Simulation summary

transition-state theory on r2SCAN+rVV10 predicts that the reaction [C6H7N]* + Ru(tmm)(CO)3 → [C6H7N]Ru(tmm)(CO)2* + CO (Ru(tmm)(CO)3 = tricarbonyl(trimethylenemethane)ruthenium) at a full inhibitor layer of aniline (bound by aniline → aniline*; 1.8 per nm²) on clean Pt(111) (1.67 nm² periodic slab, gas held at 10 Pa) (remark: not checked against measurements; a spectator ligand has slipped on or left its metal; an unconfirmed saddle; with estimated vibrations) has an Arrhenius activation energy of the reaction from the adsorbed state at 250 °C of 0.29 eV, a log10 of the pre-exponential factor for the reaction from the adsorbed state in s⁻¹ at 250 °C of 11.8, a log10 of the rate constant from the adsorbed state in s⁻¹ at 250 °C of 8.9 and a log10(forward TOF / s⁻¹) at 250 °C, without the back reaction of 1.8.
transition-state theory on optB88-vdW//r2SCAN+rVV10 gives the reaction N-H* + MoO2Cl2 → N-MoO2Cl* + HCl on aminated monoclinic HfO2(001) surface with 3.8 NH2 and 3.8 OH groups per nm² (all in bridging sites) (1.06 nm² periodic slab, gas held at 10 Pa) (remark: r2SCAN+rVV10 missed its lab check on sticking probabilities; a higher saddle may lie on the way; the slab has a lower form) an Arrhenius activation energy of the reaction from the adsorbed state at 250 °C of 0.99 eV, a log10 of the rate constant from the adsorbed state in s⁻¹ at 250 °C of 3.0, a log10 of the reverse rate constant in s⁻¹ at 250 °C of 8.6 and a log10 of the reaction probability at 250 °C of -0.2.